First-principles data

Crystal, Space group, Functional, Remark, ΔE_mix vs. Pnma NiGe and Pnma PdGe [meV per atom]
Ge2 Ni1 Pd1, #31, HSE06, doubtful: it includes the strain energy of another functional's geometry, 42.87